DFT results

Calculations on fluorite-type chromium dihydride with GGA-PBEsol (remark: not the ground state) yield a density of states within about 0.2 eV of the Fermi energy of 0.609 states/eV per atom, a Fermi-surface average of v<sub>F</sub> of 3.228 10⁵ m/s, a spin polarization ratio near the Fermi energy of 12.08 % and a highest spin moment of any atom of 0.722 μ_B.

With r²SCAN, we obtain for Mo<sub>5</sub>W [P4/mmm] (-0.8% [001] uniaxial strain) a density of states within about 0.2 eV of the Fermi energy of 0.485 states/eV per atom.